First-principles data

IrRu(110) surface in P4/mmm, 5.7 Å thin film by DFT (PBE) -> vacuum work function 5.13 eV
TiPtSi2, (010) film, about 9 Å thick (on the ordered crystal's own axes), with Al for the outermost Si by DFT (PBE) -> avg. NN distance r_NN 2.453 Å, out-of-plane distance between the outermost atoms 9.263 Å, nearest-neighbor distance between a substituted site and the rest of the film 2.560 Å
Mg2Zn, (001)-cut slab, ~10 Å thick ({0001} of the parent hexagonal lattice), outermost Mg replaced by In by DFT (PBEsol) -> calculated bandgap 0.00 eV
WMoTe4 in P-3m1, Bi substituting for Mo, 25% Bi by rev-vdW-DF2 (remark: doubtful) -> net spin magnetic moment per cell 0.096 μB, maximum atom-resolved spin moment 0.031 μB